First-principles data

[a photodiode's simulation (drift-diffusion, with HSE06's gap and AMSET on r2SCAN's bands)] AlBi₂Se₂BrCl₄ in P-1: photodiode f_3dB = 2.5084 GHz, bandwidth-efficiency product (BEP) = 2.51 GHz, saturation photocurrent per unit area = 254.8 A/cm², quantum efficiency at a wavelength of 193 nm = 100 %
[a photodiode's simulation (drift-diffusion, with HSE06's gap and AMSET on r2SCAN's bands)] KGe₂N₃ in Cmc2₁: photodiode f_3dB = 2.43 GHz, bandwidth-efficiency product (BEP) = 0.73 GHz, saturation photocurrent per unit area = 397.7 A/cm², quantum efficiency at a wavelength of 355 nm = 30 %
[a photodiode's simulation (drift-diffusion, with HSE06's gap and AMSET on r2SCAN's bands)] Ba2ZnO3 in C2/c: photodiode f_3dB = 3.48 GHz, bandwidth-efficiency product (BEP) = 3.48 GHz, saturation photocurrent per unit area = 449.4 A/cm², quantum efficiency at a wavelength of 193 nm = 100 %
[a photodiode's simulation (drift-diffusion, with HSE06's gap and carriers and r2SCAN's spectrum)] SnIn₂MgN₄ in I-42m: photodiode f_3dB = 47.14 GHz, bandwidth-efficiency product (BEP) = 39.93 GHz, saturation photocurrent per unit area = 14715.4 A/cm²
[a photodiode's simulation (drift-diffusion, with HSE06's gap and AMSET on r2SCAN's bands)] ScCuBaTe₃ in Cmcm, wavelength: 405, thickness: 500, diameter: 20, bias: 1.2, gap: HSE06, bands: semilocal: photodiode f_3dB = 14.01 GHz, quantum efficiency at a wavelength of 405 nm = 100 %, bandwidth-efficiency product (BEP) = 14.01 GHz, saturation photocurrent per unit area = 1748.3 A/cm²
[a photodiode's simulation (drift-diffusion, with HSE06's gap and AMSET on r2SCAN's bands)] AlSiCN in Pca2₁, wavelength: 405, thickness: 400, diameter: 20, bias: 0.8, gap: HSE06, bands: semilocal (remark: for evenly absorbed light, since the calculation absorbs none): photodiode f_3dB = 43.76 GHz, saturation photocurrent per unit area = 17748.2 A/cm²
[a photodiode's simulation (drift-diffusion, with HSE06's gap and AMSET on r2SCAN's bands)] CoAsS in P2₁3 (remark: for evenly absorbed light, since the calculation absorbs none): photodiode f_3dB = 2.32 GHz, saturation photocurrent per unit area = 700.0 A/cm²
[a photodiode's simulation (drift-diffusion, with HSE06's gap and AMSET on r2SCAN's bands)] BiSeCl in Pnma: photodiode f_3dB = 0.55 GHz, bandwidth-efficiency product (BEP) = 0.55 GHz, saturation photocurrent per unit area = 104.2 A/cm², quantum efficiency at a wavelength of 355 nm = 100 %
[a photodiode's simulation (drift-diffusion, with HSE06's gap and AMSET on r2SCAN's bands)] Na2MgSiO4 in Pc (remark: for evenly absorbed light, since the calculation absorbs none): photodiode f_3dB = 0.65 GHz, saturation photocurrent per unit area = 189.7 A/cm²
[a photodiode's simulation (drift-diffusion, with HSE06's gap and AMSET on r2SCAN's bands)] La₃AsS₆ in Cmc2₁: photodiode f_3dB = 0.41 GHz, bandwidth-efficiency product (BEP) = 0.41 GHz, saturation photocurrent per unit area = 28.7 A/cm², quantum efficiency at a wavelength of 355 nm = 100 %
[a photodiode's simulation (drift-diffusion, with HSE06's gap and AMSET on r2SCAN's bands)] Ba₃OTe₂ in Pnma: photodiode f_3dB = 1.17 GHz, bandwidth-efficiency product (BEP) = 1.17 GHz, saturation photocurrent per unit area = 94.3 A/cm², quantum efficiency at a wavelength of 248 nm = 100 %
[a photodiode's simulation (drift-diffusion, with HSE06's gap and carriers and r2SCAN+rVV10's spectrum)] Cd₂MgSe₃ in Imm2 (remark: for evenly absorbed light, since the calculation absorbs none): photodiode f_3dB = 8.65 GHz, saturation photocurrent per unit area = 2314.7 A/cm²
[a photodiode's simulation (drift-diffusion, with HSE06's gap and AMSET on r2SCAN's bands)] chalcopyrite AlCuTe₂: photodiode f_3dB = 42.62 GHz, bandwidth-efficiency product (BEP) = 5.09 GHz, saturation photocurrent per unit area = 10335.6 A/cm², quantum efficiency at a wavelength of 580 nm = 12 %
[a photodiode's simulation (drift-diffusion, with HSE06's gap and carriers and r2SCAN's spectrum)] FePS in P2₁/c (remark: for evenly absorbed light, since the calculation absorbs none): photodiode f_3dB = 13.02 GHz, saturation photocurrent per unit area = 8653.3 A/cm²
[a photodiode's simulation (drift-diffusion, with HSE06's gap and AMSET on r2SCAN's bands)] Hf2O(PO4)2 in Cmce, wavelength: 248, thickness: 2000, diameter: 80, bias: 5, gap: HSE06, bands: semilocal (remark: for evenly absorbed light, since the calculation absorbs none): photodiode f_3dB = 0.63 GHz, saturation photocurrent per unit area = 217.2 A/cm²
[a photodiode's simulation (drift-diffusion, with HSE06's gap and AMSET on r2SCAN's bands)] SnZnTl₂Te₄ in I-42m: photodiode f_3dB = 6.44 GHz, bandwidth-efficiency product (BEP) = 6.44 GHz, saturation photocurrent per unit area = 823.8 A/cm², quantum efficiency at a wavelength of 530 nm = 100 %